Q: What does r2SCAN give for CoGaNb in P-62m?
A: The ⟨q$_{Bader}$⟩(Nb) is 1.04 e, the ⟨q$_{Bader}$⟩(Co) is -0.82 e and the ⟨q$_{Bader}$⟩(Ga) is -0.22 e.

Task: estimate the r2SCAN result for Ag2Zn3Al in C2/c.
Answer: reflectivity (450 nm) 77 %, reflectivity (550 nm) 81 %, reflectivity (633 nm) 82 % and reflectivity (650 nm) 82 %

Q: What does r²SCAN+rVV10 give for Cl$_8$Hg$_2$KRh in P-1?
A: The calculated E$_{gap}$ is 2.12 eV.

Task: estimate the r²SCAN+U shifted to the HSE06 gap result for Ag2FeF5 in Immm.
Answer: static index of refraction (electronic only) 1.71, electronic part of the relative permittivity (ε$_{el}$) 2.91, index of refraction at 589 nm 1.75, double refraction at long wavelengths 0.067, birefringence at 589 nm 0.077 and Abbe number V$_d$ 21

Q: What does r2SCAN give for HfRh$_3$Sc$_2$Si$_3$ in Amm2?
A: The elastic constant C$_{11}$ is 253 GPa, the elastic constant C$_{12}$ is 130 GPa, the elastic constant C$_{13}$ is 143 GPa, the elastic constant C$_{22}$ is 303 GPa, the elastic constant C$_{23}$ is 100 GPa and the elastic constant C$_{33}$ is 291 GPa.

Q: What does r2SCAN give for Hf4CuAu in P4/mmm?
A: The average Bader volume of Hf is 17.6 Å3, the average Bader volume of Cu is 19.1 Å3 and the average Bader volume of Au is 24.4 Å3.

Q: What does r2SCAN give for ordered HfAs$_{0.25}$P$_{0.75}$ in R-3m (remark: metallic, and in good metals electrons carry most of the heat)?
A: The bulk-to-shear modulus ratio is 1.78, the v$_l$ is 5.04 km s⁻¹, the shear sound velocity is 2.86 km s⁻¹, the mean sound speed is 3.18 km s⁻¹, the Θ$_D$ is 359 K and the κ$_{ph}$,min is 0.86 W/(m·K).

Q: What does r2SCAN give for Cu$_3$Sc$_2$ in Cmce?
A: The interband ε$_2$ at 3 eV is 10 and the interband ε$_2$ at 5 eV is 7.0.